Calculated properties

Formula	Symmetry	Case	Theory	Result
cubic Al	Fm-3m, #225	C atom adsorption on the (111) surface, unreconstructed, with the B step (close-packed, with a triangular microfacet), on the vicinal (332) surface with terraces 13.1 Å wide, one C per 8.5 Å of step, with C in the terrace's middle, bonded to 3 Al of the terrace and 1 Al beneath the surface	DFT-PBEsol	height above the unrelaxed terrace 0.03 Å; shortest C-Al distance 1.92 Å
cubic W	Im-3m, #229	foreign In atom on the (110) crystal face, unreconstructed, with the step along [1-11], on the vicinal (5 4 -1) surface with terraces 11.6 Å wide, one In per 8.2 Å of step, with In as an adatom on the terrace	DFT-PBEsol	height above the unrelaxed terrace 2.21 Å; shortest In-W distance 2.80 Å